hexagonal ZnTiN₂ (zinc titanium nitride) in P6₃mc by HSE06 -> calculated band gap 2.07 eV
monoclinic Mn₃Fe₅As₄ in Pm by r2SCAN -> largest atomic moment 3.89 μB, magnetisation 0.08 T, size of the spin polarisation at Fermi level 3 %, lead of parallel spins over the best other order -28 meV per magnetic atom
orthorhombic Cs₂Ag₂CrS₄ in Fddd by r²SCAN+rVV10 (remark: the magnetic order is undecided) -> largest atomic moment 1.90 μB, magnetisation 0.09 T, lead of parallel spins over the best other order 0.0 meV per magnetic atom
tetragonal KIn₄ in I4/mmm by r2SCAN -> density 5.52 g/cm³, cohesive energy 2.34 eV/atom, states at Fermi level 0.24 per eV per atom
monoclinic ZnSbO₂F in P2₁ by HSE06+D3 -> volume 15.4 Å³/atom
orthorhombic U₃Pd₂Ga₉ in Immm, non-spin-polarized by r2SCAN -> density 10.32 g/cm³, cohesive energy 3.79 eV/atom, states at Fermi level 1.443 per eV per atom
monoclinic (N₂H₄)(As₄S₄) in C2 by r²SCAN+D4 -> magnetic moment 0.00 μB/atom
orthorhombic KMn₄AsS₃ in Cmmm by r2SCAN -> volume 22.2 Å³/atom
hexagonal SmMgIn in P6̄2m by r2SCAN -> density 6.07 g/cm³, energy above competing phases -97 meV/atom, states at Fermi level 0.13 per eV per atom
cubic ScCo₄Ni in F4̄3m by r2SCAN -> density 7.53 g/cm³, cohesive energy 4.69 eV/atom, states at Fermi level 0.917 per eV per atom
cubic La₃Cu₃Bi₄ in I4̄3d by HSE06 -> magnetic moment 0.00 μB/atom
monoclinic CsSeO₃ in P2₁/m by r2SCAN -> magnetic moment 0.00 μB/atom